Simulation summary

compound & space group & theory & result \\
\hline
Ir$_3$Pt$_2$Be$_3$ & P4/mmm & r²SCAN & volume 12 Å³ per atom \\
LiZr$_2$N$_3$ & C2/m & r²SCAN, of the electrons alone & refractive index 3.036; birefringence 0.104 \\
anti-Ruddlesden-Popper Sr$_4$Sb$_2$O & - & r²SCAN+rVV10 & magnetic moment 0.0 μB per atom \\
GeBr$_2$ & P-3m1 & the Bethe-Salpeter equation (on r²SCAN's bands) & binding energy of the lowest singlet exciton by the Bethe-Salpeter equation 0.189 eV \\
Li2Si & R-3m & r²SCAN & volume 17 Å³ per atom \\
LaBiOSe$_2$ & P4/nmm & HSE06 & calculated band gap 1.1 eV \\
Pd$_2$In$_3$Sn & Pmma & a learned potential, quasi-harmonic to first order, on a structure that the potential relaxed and DFT didn't & mean linear thermal expansion at 300 K by a learned potential 14.1 10⁻⁶/K; mean linear thermal expansion from 300 to 1000 K by a learned potential 14.4 10⁻⁶/K; mean Grüneisen parameter at 300 K by a learned potential 2.01; thermal pressure coefficient at 300 K by a learned potential 3.80 MPa/K; thermal expansion along a at 300 K by a learned potential 13.9 10⁻⁶/K; thermal expansion along b at 300 K by a learned potential 13.9 10⁻⁶/K \\
LuSbO$_4$ & I4$_1$/a & r²SCAN & volume 12 Å³ per atom \\
Ba$_2$SrNbO$_5$(OH) & P2$_1$ & r²SCAN & volume 15 Å³ per atom \\
Pd$_5$AgP & P4/mmm & r²SCAN & mean absorption of a small sphere in water from 700 to 1350 nm 5.0 μm² per μm³; mean absorption of a small sphere in water from 400 to 700 nm 17.6 μm² per μm³ \\
RhCuAl$_2$ & P4/mmm & r²SCAN & volume 13 Å³ per atom \\
MgSc2F8 & Amm2 & HSE06 & calculated least direct gap 7.08 eV \\